Computed values

CH3OH(ads) on Ru(0001)
functional: rev-vdW-DF2
zero-point energy change on adsorption: 0.04 eV
net Bader charge on the adsorbate: 0.02 e
work function change on adsorption (one adsorbate per 1.02 nm²): -0.78 eV
highest harmonic wavenumber of the adsorbate: 3521 cm-1

CH4(ads) on Mo(111)
functional: rev-vdW-DF2
zero-point energy change on adsorption: 0.02 eV
net Bader charge on the adsorbate: -0.03 e
work function change on adsorption (one adsorbate per 1.2 nm²): -0.29 eV
highest harmonic wavenumber of the adsorbate: 3068 cm-1